Computed values

Formula, System, Theory, Remark, Energy relative to the polar phase [meV per 5-atom cell]
α-In2Se3-type monolayer of AlGaS2Se with S-Al-Se-Ga-S stacking from the bottom, "the polar form is the one with its fourfold metal below, in a form with sixfold metals and the middle anion off-centre, on the polar form's lattice", DFT (PBEsol), not checked against measurements, -188.31
"α-In2Se3-type monolayer GaInSe3 (Se-Ga-Se-In-Se, bottom to top)", "AbCaB phase, octahedral–octahedral, middle anion central, independently optimized lattice, zero at the polar form with the fourfold cation beneath", r2SCAN+rVV10, not checked against measurements, 469.06
an α-In2Se3-type monolayer of Al2O3, "in a form with sixfold metals and the middle anion centred (AbCaB), on its own relaxed lattice", DFT (LDA), not checked against measurements, -136.74
α-In2Se3-type monolayer of Al2SSe2 (Se-Al-S-Al-Se from the bottom), "in a form with sixfold metals and the middle anion off-centre, on its own relaxed lattice", DFT (PBEsol), not checked against measurements, 75.39
α-In2Se3-type monolayer of In2Se2Te (Se-In-Te-In-Se from the bottom), "in a form with sixfold metals and the middle anion centred (AbCaB), on its own relaxed lattice", DFT (LDA), "not checked against measurements; rough, as the gap is nearly or fully closed; the gap closes away from the polar form, so it's sensitive to the k-mesh", -108.26
α-In2Se3-type monolayer of AlInSeTe2 with Te-Al-Se-In-Te stacking from the bottom, "centred-middle-anion AbCaB stacking, both metals sixfold, clamped to the polar lattice, referenced to the polar form with its fourfold metal below", DFT (r2SCAN), not checked against measurements, 741.69
α-In2Se3-type monolayer of Ga2SSe2 (Se-Ga-S-Ga-Se from the bottom), "octahedrally coordinated cations with a centred middle anion (AbCaB), lattice of the polar phase", DFT (LDA), not checked against measurements, 486.14